Ti-terminated rock-salt TiN(111) / L12 Al3Sc(111) junction, listed bottom to top, 4:1 surface-cell match, strain ≤ 1.8%, close-packed rows parallel / r2SCAN meta-GGA (remark: this method missed its lab check; an idealized interface) / work of adhesion (between the lower TiN and the upper Al3Sc) 3.92 J/m²
LiTaO3 (space group R3c), LiNbO3-type structure, in hydrostatic tension / r2SCAN meta-GGA (remark: on a k-mesh that may miss the band edges) / calculated band gap (at 0% mean linear strain) 4.34 eV / calculated band gap (at 0.8% mean linear strain) 4.27 eV / calculated band gap (at 2% mean linear strain) 4.18 eV / calculated band gap (at 4% mean linear strain) 4.08 eV / calculated band gap (at 4.5% mean linear strain) 4.07 eV / calculated band gap (at 5% mean linear strain) 4.06 eV
clean, unfunctionalized surface of amorphous HfO2, reaction MoCl5 → MoCl4* + Cl* at a full inhibitor layer of aniline (bound by aniline → C6H6N* + H*; 1.7 per nm²), less one molecule per cell,, lateral cell area 1.19 nm², under 10 Pa of gas / transition-state theory on rev-vdW-DF2//r²SCAN+rVV10 (remark: not checked against measurements; its electronic state is in doubt; one patch of a glass that a learned potential made; the reference layer relaxed to a lower form; with estimated vibrations) / log10 of the rate constant of the reaction from the adsorbed state in s⁻¹ (400 °C) 9.3
intermediate of the gas-phase ligand exchange Mo(N(CH3)2)4 + BH3 → MoH(N(CH3)2)3 + BH2N(CH3)2, 2S+1 = 1, both reactant-side and product-side bonds present / ωB97X-V / Mo-B distance (additional bond between the two reactants) 2.54 Å / Mo-B Mayer bond order (additional bond between the two reactants) 0.14 / total Hirshfeld charge on the first reactant's atoms 0.31 e
reaction of the HfO2 model cluster Hf(OH)3-OHf(OH)3 with two molecules of HF in water that breaks the Hf–O bond, pathway with the new ligand coordinating to the metal first, 3 additional explicit waters, preformed etchant complex at 1 mol/L / ωB97M-V/C-PCM//B3LYP-D4 (remark: this method missed its lab check; includes the metal's uptake of water; the metal may hold too few waters; forms with a further bridge, which can be much lower, were left out) / Gibbs energy of the reactant complex relative to the separated reactants (25 °C) -129.8 kJ/mol / Gibbs energy of the first transition state relative to the separated reactants (Hf-F forms and H transfer, 25 °C) -118.6 kJ/mol / Gibbs energy of the first intermediate relative to the separated reactants (with the bond whole and a new group other than water on the metal, 25 °C) -213.6 kJ/mol / Gibbs energy of the second transition state relative to the separated reactants (Hf-F forms and 2 H transfers, 25 °C) -155.6 kJ/mol / Gibbs energy of the second intermediate relative to the separated reactants (with the bond whole and a new group other than water on the metal, 25 °C) -261.8 kJ/mol / Gibbs energy of the third transition state relative to the separated reactants (2 H transfers, 25 °C) -189.4 kJ/mol
Ir(111) with one in four surface atoms substituted by Ag / r²SCAN+rVV10 (remark: the added element's arrangement is assumed) / work function 5.4 eV
P substituting for one Rh atom at a depth of 4.3 Å in Al/Rh-terminated RhAl(110) / rev-vdW-DF2 (remark: this method missed its lab check on pure metals) / substitution energy (P taken from gaseous PH3 minus 3/2 H2, Rh returned to solid Rh) 3.15 eV
amorphous Ga-Zn oxide (Ga:Zn = 2:1), Zn atom (neighbours O at 1.90, 1.90 and 1.95 Å; nearest metal Zn at 2.99 Å; 2.35 Å from the defect) at an O vacancy (charge +1; the missing O was bonded to 2 Ga and 1 Zn; nearest metals Ga at 1.8 Å, Zn at 2.4 Å, Ga at 3.0 Å, Ga at 3.1 Å and Ga at 3.2 Å) / LAK on r²SCAN geometries (remark: a learned potential made the glass; this form is never the stable one in HSE06) / net s spin on the atom (in its PAW sphere) 0.000 electrons / net p spin on the atom (in its PAW sphere) 0.001 electrons / net d spin on the atom (in its PAW sphere) 0.006 electrons
Ir_5 cluster on the clean RuAl(110) surface, minimum-energy configuration found, non-reacted with the surface / r²SCAN+rVV10 (remark: this method missed its lab check; a larger cell may hold a lower, longer shape; the program warned about an electronic state; the slab's magnetism may be an artefact) / binding energy per atom against isolated adatoms (positive if bound) 0.65 eV / energy to detach one atom as an isolated adatom 1.05 eV / energy per atom relative to the bulk metal 0.86 eV / binding energy per atom against free atoms (positive if bound) 6.71 eV / energy to split into adsorbed clusters of 3 and 2 atoms 1.00 eV
an interstitial H2 molecule in amorphous In-Ga-Zn oxide (In:Ga:Zn = 4:1:1), mean over sites beside voids / HSE06 hybrid DFT (remark: a learned potential made the glass; not checked against measurements) / lowest single-hop barrier (charge 0, from H2 to one H on metal and a hydroxyl) 0.52 eV / lowest single-hop barrier (charge 0, H2 moves to another place) 0.96 eV
2H-WS2 (space group P63/mmc), interstitial Ni / r²SCAN+rVV10 (remark: a lower state may be missing) / unpaired electrons (charge +1) 1 / unpaired electrons (charge 0) 0.0 / local moment on the Ni atom (charge +1, in its PAW sphere) 0.37 μB
Si, Mo_i, total magnetic moment 1 μB for q = +1 and 0 μB for q = 0 / DD-r²SCAN + one-dimensional multiphonon theory with HSE06 coupling (remark: from an extrapolated curve; other routes probably dominate; such values missed their lab check badly, and real capture can be far faster) / direct multiphonon capture cross-section at 300 K (hole capture at charge 0) 2.3e-16 cm²
monoclinic ZrO2 (space group P2_1/c, No. 14), S_O, charge-state-specific ground-state geometry / HSEsol (remark: not checked against measurements) / relaxation volume (charge -1, Fermi level at the valence band top) 5.2 Å³ / relaxation volume (charge -1, Fermi level at the conduction band bottom) 4.1 Å³
polar orthorhombic (space group No. 29) ZrO2 co-substituted with Y (6.25% of cation sites) and Ga (6.25% of cation sites) plus compensating O-site vacancies (3.12% of O sites), zero external stress, single Zr28Y2Ga2O62 SQS cell, concerted ferroelectric switching via tetragonal geometry / r²SCAN+rVV10 (remark: not checked against measurements; the reversed state isn't stable) / barrier to reach the tetragonal phase 2.5 meV per formula unit
Sc-substituted wurtzite GaN (66.7% cation-site substitution), cell relaxed to zero stress, single Sc32Ga16N48 SQS, all units switched together via the layered hexagonal phase / r2SCAN meta-GGA (remark: not checked against measurements) / switching barrier 12.7 meV per formula unit / energy of the reversed state relative to the start, with the dopants left in place 0.9 meV per formula unit
amorphous In-Ga-Zn oxide (In:Ga:Zn = 2:1:1), O atom (bonded to 3 In; 2.78 Å from the defect) at an O vacancy (charge 0; the missing O was bonded to 3 In and 1 Zn; nearest metals Zn at 1.7 Å, In at 2.1 Å, In at 2.1 Å, In at 2.6 Å and In at 3.5 Å) / LAK on r²SCAN geometries (remark: such values missed their lab check; a learned potential made the glass) / quadrupole coupling C_Q of ¹⁷O 5.69 MHz